Computed values

Crystal	System	Theory	Electron affinity χ [eV]
TiS₂ (titanium(IV) sulfide)	nanosheet	DFT-PBE	5.7
SnZrS₄	nanosheet	HSE06@PBE	5.9
SnGeSb4Te8	sheet	DFT-PBEsol	4.2
MoS2	sheet, -1.6% uniaxial strain in its plane, at right angles to a shortest lattice vector	DFT (LDA)	4.0